low-cristobalite SiO2(101) (single-silanol coverage: 4.9 nm⁻²), band of the Si-O stretch of OH bonded to Si (2 modes per cell) at the reacting site after the step Al-O-H* + Hf(NMe2)4 → Al-O-Hf(NMe2)3* + HNMe2 (earlier: AlMe3 monomer binds at O-H and loses Me as CH4, then H2O replaces the grafted group's Me with OH, releasing CH4 (twice)), 1.6 nm² cell
functional: r2SCAN+rVV10
remark: such values missed their lab check in r2SCAN+rVV10; the product may have lower forms
harmonic freq. (intensity-weighted avg.): 973 cm-1
harmonic wavenumber after deuteration (H → D): 969 cm-1